Calculated properties

Within PET-OMat-S (machine-learned potential), L21 TiCu<sub>2</sub>Al ((001) in-plane biaxial strain of +1.6%) (remark: without LO-TO splitting) is found to have a highest-frequency Γ mode without LO–TO splitting of 292 cm^-1.
Within MACE-MPA-0 (machine-learned potential), AlLaSn [#129] (remark: without LO-TO splitting) is found to have a highest-frequency Γ mode without LO–TO splitting of 229 cm^-1.
NiSbO<sub>2</sub> [#20] (+2% uniaxial deformation along [100]) was studied in PBEsol (remark: without LO-TO splitting), where its highest-frequency Γ mode without LO–TO splitting equals 527 cm^-1.
BaPtTeO<sub>6</sub> [#149] was studied in r²SCAN (remark: without LO-TO splitting), where its highest-frequency Γ mode without LO–TO splitting equals 668 cm^-1.
ZnSiN2 [P3m1] (+1.5% uniaxial strain along [11-20]) was studied in PBEsol (remark: without LO-TO splitting), where its highest-frequency Γ mode without LO–TO splitting equals 999 cm^-1.
Si<sub>7</sub>C [#6] (lattice fixed to that of Ge<sub>7</sub>C) was studied in r²SCAN (remark: without LO-TO splitting), where its highest-frequency Γ mode without LO–TO splitting equals 609 cm^-1.
PbSi<sub>5</sub>C<sub>6</sub> [#21] was studied in PET-OMAD-S (machine-learned potential) (remark: without LO-TO splitting), where its highest-frequency Γ mode without LO–TO splitting equals 812 cm^-1.
TiPtS<sub>3</sub>Se [#156] was studied in optPBE-vdW (remark: without LO-TO splitting), where its highest-frequency Γ mode without LO–TO splitting equals 354 cm^-1.
YRuIr [#74] ((001) in-plane biaxial strain of +1.5%) was studied in r²SCAN (remark: without LO-TO splitting), where its highest-frequency Γ mode without LO–TO splitting equals 228 cm^-1.
Within PBEsol, Ta<sub>2</sub>Pt<sub>3</sub> [#139] (remark: without LO-TO splitting) is found to have a highest-frequency Γ mode without LO–TO splitting of 190 cm^-1.
Within PBEsol, Ba<sub>2</sub>N<sub>2</sub>F [#15] ((001) in-plane biaxial strain of +1%) (remark: without LO-TO splitting) is found to have a highest-frequency Γ mode without LO–TO splitting of 1327 cm^-1.
Within r²SCAN, TaCr<sub>2</sub>Mn [#216] (remark: without LO-TO splitting) is found to have a highest-frequency Γ mode without LO–TO splitting of 294 cm^-1.